[r2SCAN meta-GGA] MgO [Fm3̄m], Arᵢ migration, path: the lowest for long-range travel, charge 0 (remark: a rival form or path lies close; not checked against measurements): volume of migration, defined as +∂E_m/∂p = 1.3 Å3, biaxial strain sensitivity of the activation energy for migration, (001) plane, tension positive, signed minimum over orientations = -404 meV/%, maximum ∂E_m/∂ε_biax over orientations, (001) plane, tensile strain positive = 174 meV/%, smallest signed change in migration barrier per unit tensile strain over all orientations, uniaxial stress along [110] = -235 meV/%, (∂E_m/∂ε)_max over orientations, uniaxial stress along [110], tension positive = 83 meV/%
[DFT (PBEsol)] rhombohedral LaAlO₃ [R3̄c], Kᵢ migration, path: the lowest for long-range travel, charge +1 (remark: rough, as the host's stress is far from linear; a rival form or path lies close; not checked against measurements): volume of migration, defined as +∂E_m/∂p = 4.6 Å3, rate of change of the diffusion barrier with equibiaxial tensile strain in the (001) plane = -90 meV/%, smallest signed change in migration barrier per unit tensile strain over all orientations, uniaxial stress along [100] = -235 meV/%, (∂E_m/∂ε)_max over orientations, uniaxial stress along [100], tension positive = 109 meV/%
[DD-r²SCAN] cuprite (Cu₂O), Nᵢ migration, path: the lowest for long-range travel, charge +1 (remark: a rival form or path lies close; not checked against measurements): volume of migration, defined as +∂E_m/∂p = -4.8 Å3
[HSE06 hybrid DFT] BN [F-43m], O migration by the vacancy mechanism, path: the lowest for long-range travel, on N's site, paired with a vacancy of N, charge +2 (remark: the pair may not be bound; a rival form or path lies close; not checked against measurements): volume of migration, defined as +∂E_m/∂p = 5.3 Å3, biaxial strain sensitivity of the activation energy for migration, (001) plane, tension positive, signed minimum over orientations = -399 meV/%, maximum ∂E_m/∂ε_biax over orientations, (001) plane, tensile strain positive = 48 meV/%, smallest signed change in migration barrier per unit tensile strain over all orientations, uniaxial stress along [110] = -224 meV/%, (∂E_m/∂ε)_max over orientations, uniaxial stress along [110], tension positive = 159 meV/%
[DFT (PBEsol)] θ-Al2O3 [C2/m], Zn migration by the vacancy mechanism, path: the lowest for long-range travel along one line, on Al's site, paired with a vacancy of Al, charge -4 (remark: the pair may not be bound; a rival form or path lies close; not checked against measurements): volume of migration, defined as +∂E_m/∂p = 11.3 Å3, rate of change of the diffusion barrier with equibiaxial tensile strain in the (001) plane = -247 meV/%, strain coefficient of the migration energy under uniaxial tension along [100] = 52 meV/%
[HSE06 hybrid DFT] hafnon (HfSiO₄), C–vacancy pair moving on the O sublattice, path: the lowest for long-range travel along one line, charge -2 (remark: a rival form or path lies close; not checked against measurements): volume of migration, defined as +∂E_m/∂p = 7.4 Å3, rate of change of the diffusion barrier with equibiaxial tensile strain in the (001) plane = -56 meV/%, smallest signed change in migration barrier per unit tensile strain over all orientations, uniaxial stress along [100] = -46 meV/%, (∂E_m/∂ε)_max over orientations, uniaxial stress along [100], tension positive = -7 meV/%
[DFT (PBEsol)] cubic Sc2O3 [Ia-3], Al migration by the vacancy mechanism, path: the lowest for long-range travel, on Sc's site, paired with a vacancy of Sc, charge -3 (remark: a rival form or path lies close; the pair may not be bound; not checked against measurements): volume of migration, defined as +∂E_m/∂p = 0.5 Å3, biaxial strain sensitivity of the activation energy for migration, (001) plane, tension positive, signed minimum over orientations = -116 meV/%, maximum ∂E_m/∂ε_biax over orientations, (001) plane, tensile strain positive = 114 meV/%, smallest signed change in migration barrier per unit tensile strain over all orientations, uniaxial stress along [110] = -90 meV/%, (∂E_m/∂ε)_max over orientations, uniaxial stress along [110], tension positive = 76 meV/%
[r2SCAN meta-GGA] Si₂N₂O [Cmc2₁], Niᵢ migration, path: the lowest for long-range travel along one line, charge 0 (remark: a rival form or path lies close; not checked against measurements): volume of migration, defined as +∂E_m/∂p = 4.0 Å3, rate of change of the diffusion barrier with equibiaxial tensile strain in the (001) plane = -42 meV/%, strain coefficient of the migration energy under uniaxial tension along [100] = -2 meV/%
[DD-r²SCAN] zircon (ZrSiO₄), Bᵢ migration, path: the lowest for long-range travel, charge -1 (remark: a rival form or path lies close; not checked against measurements): volume of migration, defined as +∂E_m/∂p = -3.9 Å3, rate of change of the diffusion barrier with equibiaxial tensile strain in the (001) plane = 77 meV/%, smallest signed change in migration barrier per unit tensile strain over all orientations, uniaxial stress along [100] = 14 meV/%, (∂E_m/∂ε)_max over orientations, uniaxial stress along [100], tension positive = 58 meV/%
[r2SCAN meta-GGA] bromellite (BeO), Ruᵢ migration, path: the lowest for long-range travel within one plane, charge +1 (remark: a rival form or path lies close; not checked against measurements): volume of migration, defined as +∂E_m/∂p = -0.8 Å3
[r2SCAN meta-GGA] cubic Y₂O₃ [Ia3̄], Alᵢ migration, path: the lowest for long-range travel, charge +1 (remark: a rival form or path lies close; not checked against measurements): volume of migration, defined as +∂E_m/∂p = 6.7 Å3, biaxial strain sensitivity of the activation energy for migration, (001) plane, tension positive, signed minimum over orientations = -102 meV/%, maximum ∂E_m/∂ε_biax over orientations, (001) plane, tensile strain positive = 16 meV/%, smallest signed change in migration barrier per unit tensile strain over all orientations, uniaxial stress along [110] = -124 meV/%, (∂E_m/∂ε)_max over orientations, uniaxial stress along [110], tension positive = 42 meV/%
[DFT (PBEsol)] ZB InP, Alᵢ migration, path: the lowest for long-range travel, charge +1 (remark: a rival form or path lies close; the same calculation in r2SCAN missed its lab check): volume of migration, defined as +∂E_m/∂p = -5.8 Å3, rate of change of the diffusion barrier with equibiaxial tensile strain in the (001) plane = 21 meV/%, smallest signed change in migration barrier per unit tensile strain over all orientations, uniaxial stress along [110] = -19 meV/%, (∂E_m/∂ε)_max over orientations, uniaxial stress along [110], tension positive = 40 meV/%
[DFT (PBEsol)] zincblende GaAs [F4̄3m], Beᵢ migration, path: the lowest for long-range travel, charge +2 (remark: the same calculation in r2SCAN missed its lab check): volume of migration, defined as +∂E_m/∂p = -1.4 Å3, biaxial strain sensitivity of the activation energy for migration, (001) plane, tension positive, signed minimum over orientations = -1 meV/%, maximum ∂E_m/∂ε_biax over orientations, (001) plane, tensile strain positive = 11 meV/%, smallest signed change in migration barrier per unit tensile strain over all orientations, uniaxial stress along [110] = -13 meV/%, (∂E_m/∂ε)_max over orientations, uniaxial stress along [110], tension positive = 15 meV/%
[HSE06 hybrid DFT] bixbyite In₂O₃ [Ia3̄], Sc–vacancy pair moving on the In sublattice, path: the lowest for long-range travel, charge -3 (remark: a rival form or path lies close; not checked against measurements): volume of migration, defined as +∂E_m/∂p = 2.8 Å3, biaxial strain sensitivity of the activation energy for migration, (001) plane, tension positive, signed minimum over orientations = -128 meV/%, maximum ∂E_m/∂ε_biax over orientations, (001) plane, tensile strain positive = 109 meV/%, smallest signed change in migration barrier per unit tensile strain over all orientations, uniaxial stress along [110] = -45 meV/%, (∂E_m/∂ε)_max over orientations, uniaxial stress along [110], tension positive = 62 meV/%
[DFT (PBEsol)] wurtzite GaN [P6₃mc], Moᵢ migration, path: the lowest for long-range travel within one plane, charge +2 (remark: a rival form or path lies close; not checked against measurements): volume of migration, defined as +∂E_m/∂p = 4.9 Å3
[r2SCAN meta-GGA] rutile GeO2 [P42/mnm], S migration by the vacancy mechanism, path: the lowest for long-range travel, on O's site, paired with a vacancy of O, charge 0 (remark: a rival form or path lies close; not checked against measurements): volume of migration, defined as +∂E_m/∂p = 14.8 Å3, rate of change of the diffusion barrier with equibiaxial tensile strain in the (001) plane = -276 meV/%, smallest signed change in migration barrier per unit tensile strain over all orientations, uniaxial stress along [100] = -86 meV/%, (∂E_m/∂ε)_max over orientations, uniaxial stress along [100], tension positive = -61 meV/%